Formula & Symmetry & System & Theory & Remark & Result \\
\hline
TiSi & Pnma & Si-rich by 0.2 at.% & PBEsol + transition-state theory with r2SCAN vibrations & the same calculation in r2SCAN missed its lab check on diffusion in compounds; leaves out a mechanism that could be faster; a lower path may exist & Arrhenius activation energy at 300 °C of the net-transport (not tracer) diffusivity of Si (along b) 2.97 eV; log10 of the net-transport (not tracer) diffusivity of Si in cm²/s at 100 °C (along b) -45.8; log10 of the net-transport (not tracer) diffusivity of Si in cm²/s at 300 °C (along b) -31.8; log10 of the net-transport (not tracer) diffusivity of Si in cm²/s at 400 °C (along b) -28.0 \\
Rh$_{2}$Si & Pnma & ideal stoichiometry & PBEsol + transition-state theory with r2SCAN vibrations & the same calculation in r2SCAN missed its lab check on diffusion in compounds; a lower path may exist & Arrhenius activation energy at 300 °C of the net-transport (not tracer) diffusivity of Si (along c) 4.41 eV; log10 of the net-transport (not tracer) diffusivity of Si in cm²/s at 100 °C (along c) -59.9; log10 of the net-transport (not tracer) diffusivity of Si in cm²/s at 300 °C (along c) -39.1; log10 of the net-transport (not tracer) diffusivity of Si in cm²/s at 400 °C (along c) -33.3 \\